{"compound": "Zr3SeTe5", "space_group": "P3m1", "system": "(0001) in-plane biaxial strain of -1.6%", "method": "r2SCAN+D3(BJ)", "strain along the (0001) plane normal [%]": 0.795}